DFT results

trigonal PdCoNi intermetallic (space group #156) by LDA => net magnetization 0.91 μB per atom
monoclinic Fe₂Co₃ intermetallic (space group #12) by GGA-PBEsol => net magnetization 1.93 μB per atom
orthorhombic manganese vanadium oxide MnVO₄(100) surface (space group #65), 12.6 Å thick film by GGA-PBEsol => net magnetization 0.54 μB per atom
orthorhombic CoPd₂Ni intermetallic (space group #47), (110) slab, 6.4 Å thick film by LDA (remark: doubtful: the cells may differ in a second way, such as a distortion that only some of them made, so their differences needn't come from the stated change) => net magnetization 0.83 μB per atom
Tl2VCS (space group P-6m2), (11-20) surface, 6.9 Å film by HSEsol => net magnetization 0.20 μB per atom
CoNiCu intermetallic, thin film exposing the (100) face, ~12 Å thick ({0001} of the parent hexagonal lattice), outermost Co replaced by Ir by r²SCAN => net magnetization 0.52 μB per atom
tetragonal La₄Ru₂MnFeSi₄ (space group #121) by WC => net magnetization 0.19 μB per atom
rhombohedral titanium aluminum oxide TiAlO₃(112̄0) surface (space group #161), 9.9 Å thick film by HSE03 => net magnetization 0.20 μB per atom
Fe5Ni (space group Cmmm), (100) surface, 8.1 Å film by GGA-PBE => net magnetization 2.38 μB per atom
tetragonal strontium cobalt arsenide SrCo₂As₂ (space group #139) by GGA-PBE => net magnetization 0.21 μB per atom
SnGeCr₂Te₆, isolated sheet by PW91 => net magnetization 0.60 μB per atom
bcc elemental iron(111) surface, 4.9 Å thick film by GGA-PBE => net magnetization 2.69 μB per atom
hexagonal RhCo intermetallic (space group #187), (112̄0) slab, 6.5 Å thick film by GGA-PBEsol => net magnetization 1.31 μB per atom
L10 FePt (space group P4/mmm), (110) surface, 11.4 Å film by GGA-PBE => net magnetization 1.67 μB per atom
trigonal CrCdSTe(112̄0) surface (space group #156), 3.8 Å thick film by GGA-PBEsol => net magnetization 1.00 μB per atom
orthorhombic Co₂Cu₂Al intermetallic (space group #44), (110) slab, 8.3 Å thick film by rVV10 => net magnetization 0.54 μB per atom